cubic Pt1 Si1 Ta1 (space group F-43m)
functional: WC
electronic density of states near the Fermi level (within about 0.2 eV): 1.217 states/eV per atom
mean Fermi speed: 2.635 10⁵ m/s